First-principles data

Formula  Space group  System  Theory  Remark  Result
amorphous In-Ga-O with In:Ga = 1:1  -  O atom (bonded to 2 In and 1 Ga; 3.68 Å from the defect) at interstitial H (charge +1; as a hydroxyl; nearest metals Ga at 2.4 Å, In at 2.7 Å, Ga at 2.8 Å, In at 2.9 Å and In at 3.1 Å)  DFT (r2SCAN)  not checked against measurements; a learned potential made the glass; includes a lasting rearrangement of the glass; without the cell's charged background, about 0.2 eV higher per unit of positive charge; with the core hole its sign may differ  initial-state chemical shift of the O 1s binding energy from its mean in the defect-free film -0.51 eV; initial-state ΔBE(O 1s) vs. the same atom without the defect -0.10 eV
amorphous SiO2 with 4.1×10¹⁴ OH/cm²  -  reaction Ru(acac)2(CO)2 → Ru(acac)2(CO)* + CO (Ru(acac)2(CO)2 = bis(acetylacetonato)dicarbonylruthenium), A = 1.45 nm² per cell  optB88-vdW//r2SCAN+rVV10  not checked against measurements; one patch of a glass that a learned potential made; the slab has a lower form  final-state energy with products adsorbed, relative to reactants at infinite separation -0.11 eV; E(separated products) − E(separated reactants) 0.18 eV; reaction energy for desorption of the gaseous product 0.29 eV
amorphous form of InGaZnO4  -  O atom (bonded to 4 Zn; 3.28 Å from the defect) at an O vacancy (charge +2; the missing O was bonded to 1 In, 1 Ga and 1 Zn; nearest metals Zn at 2.3 Å, In at 2.6 Å, Ga at 2.7 Å, Zn at 3.2 Å and In at 3.4 Å)  LAK on r2SCAN geometries  such values missed their lab check; a learned potential made the glass  electric quadrupole coupling constant C_Q of the O-17 nucleus 2.40 MHz
wurtzite GaN with 4.17% Mg and 4.17% Ge on the cation sublattice  -  fully relaxed, single Ga44Mg2Ge2N48 SQS, single domain  DFT-LDA  not checked against measurements  elastic constant C11 358 GPa; elastic constant C12 136 GPa; elastic constant C13 100 GPa; elastic constant C33 396 GPa; elastic constant C44 94 GPa
adsorbed Sb cluster of size n = 6 on Mo(110)  -  minimum-energy configuration found, non-reacted with the surface  RPBE  the same calculation in r2SCAN+rVV10 missed its lab check; a larger cell may hold a lower, longer shape  detachment energy of one atom to an isolated adatom -0.14 eV
B adatom overlayer on Rh(211)  -  in-plane cell area 1.07 nm²  rev-vdW-DF2  -  work function at an adsorbate density of 0.9 nm⁻² 5.20 eV; q_Bader per adsorbate (average, 0.9 nm⁻²) 0.22 e
zinc-blende InP  F-43m  Ni on In's site  DD-RSH-CAM  this charge state isn't settled  d_NN(Ni–P) at q = -1 2.42 Å; off-centre displacement of the Ni atom at charge -1 0.06 Å
gaseous FeH2(CO)4⁻  -  doublet, rearranged, anion of: tetracarbonyldihydridoiron  ωB97X-D3(BJ)  -  ZPVE 1.339 eV